First-principles data

(110)-oriented ordered InAs$_{0.4}$Sb$_{0.6}$ surface (C2/m, No. 12), film thickness 7.8 Å
functional: HSE12s
remark: doubtful
work function Φ: 4.41 eV

NbNi (P4/mmm), (110) surface, 13.4 Å film
functional: DFT (PBEsol)
work function Φ: 4.19 eV

Ba2SrZn, (110) film, about 8 Å thick, with Rb for the outermost Ba
functional: optB88-vdW
remark: doubtful
work function Φ: 1.05 eV

(11-20)-oriented Hf$_3$NbAl$_2$C$_2$ surface (P3m1, No. 156), film thickness 6.4 Å
functional: r2SCAN meta-GGA
work function Φ: 3.25 eV

(11-20)-oriented Cu$_2$AsCl surface (P3m1, No. 156), film thickness 8.3 Å
functional: DFT (PBEsol)
work function Φ: 5.42 eV

(110)-oriented Pd$_2$Si surface (Fm-3m, No. 225), film thickness 12.0 Å
functional: r2SCAN+SOC
work function Φ: 4.82 eV
experiment: Pd2Si (P-62m): work function 5.1 eV

TiWCu (P4/nmm), (100) surface, 4.7 Å film
functional: HSE06 hybrid DFT
work function Φ: 3.83 eV

Sc3SeS2 (Immm), (100) surface, 3.7 Å film
functional: r2SCAN+SOC
work function Φ: 3.04 eV